Computed values

| compound | system | theory | remark | ΔE of ligand uptake [eV] |
|---|---|---|---|---|
| fluorinated m-HfO₂(1̄11) with 18.3 F/nm² | reaction Hf(OH)* + F* + H2O(g) → Hf(OH)2* + HF(g) at a top Hf atom (originally bonded to 6 F; already out on the surface, 6.3 Å from its lattice site), for a reconstructed variant of the surface, lateral cell area 1.31 nm² | rev-vdW-DF2//r²SCAN+rVV10 | not checked against measurements; the surface has many rebuilt forms, and lower ones may exist; the surface is metastable, as it has a lower form | 0.16 |